Calculations on Hg_{Zn} in ZnNiGaO4 in No. 74 (1 out of 4) with r2SCAN+rVV10 yield an electronic DOS in a window of about ±0.4 eV centered on the Fermi energy of 0.181 states/eV per atom, a spin polarization near the Fermi level of 99.24 %, a total spin moment ms of the cell of 4 μ_B and a largest local magnetic moment (spin contribution) of 1.185 μ_B.

Calculations on Y10In3Sn3 in P-62m with DFT-LDA yield an electronic DOS in a window of about ±0.4 eV centered on the Fermi energy of 0.931 states/eV per atom.